AgMnInTe$_3$ (Cm, No. 8); r2SCAN; net magnetization: 0.00 μB per atom
YNi$_3$As$_2$ (C2/m, No. 12); r2SCAN; net magnetization: 0.00 μB per atom
MnNbO$_4$ (Pc, No. 7); r2SCAN+U; net magnetization: 0.00 μB per atom
BaCaCoN$_2$ (C2/m, No. 12); r2SCAN; net magnetization: 0.00 μB per atom
AlB2-type TiB2 (P6/mmm); PBE; net magnetization: 0.00 μB per atom
ZnCo(SeO$_3$)$_2$ (C2, No. 5); r2SCAN; net magnetization: 0.00 μB per atom
K$_2$NaPuF$_6$ (Fm$\bar{3}$m, No. 225); r2SCAN (remark: the magnetic order is undecided); net magnetization: 0.50 μB per atom
NaNi$_3$O$_4$ (Immm, No. 71); r2SCAN+U; net magnetization: 0.12 μB per atom
ZrMnFePd$_5$ (I4mm, No. 107); r2SCAN (remark: the magnetic order is undecided); net magnetization: 0.09 μB per atom
Li3AlSiO5 (Pna21); r2SCAN; net magnetization: 0.00 μB per atom
hcp Ga; r2SCAN; net magnetization: 0.00 μB per atom
Cs$_2$Hg$_3$Se$_4$ (Ibam, No. 72); PBE; net magnetization: 0.00 μB per atom
AgZr$_2$Se$_4$ (P2/m, No. 10); r2SCAN+rVV10; net magnetization: 0.00 μB per atom
Cs$_2$BiInCl$_6$ (C2/m, No. 12); HSEsol; net magnetization: 0.00 μB per atom
LuInTeO$_6$ (P321, No. 150); r2SCANh; net magnetization: 0.00 μB per atom
SrPbTi$_2$O$_6$ (P4mm, No. 99); r2SCANh; net magnetization: 0.00 μB per atom
Tl2PdCl4 (P4/mmm); r2SCAN+rVV10; net magnetization: 0.00 μB per atom
CsV2HS2 (Cmcm); r2SCAN+rVV10; net magnetization: 0.00 μB per atom
Hf$_2$NiPt (Pmn2$_1$, No. 31); r2SCAN; net magnetization: 0.00 μB per atom
CuMo$_2$Cl$_7$ (P$\bar{1}$, No. 2); r2SCAN; net magnetization: 0.00 μB per atom
KB2H7 (Imm2); r2SCAN; net magnetization: 0.00 μB per atom
SrNi$_2$In$_3$ (P6/mmm, No. 191); PBE; net magnetization: 0.00 μB per atom
RbMgAs (P2$_1$3, No. 198); r2SCAN; net magnetization: 0.00 μB per atom
Rb2AgSb (Cmcm); r2SCAN+rVV10; net magnetization: 0.00 μB per atom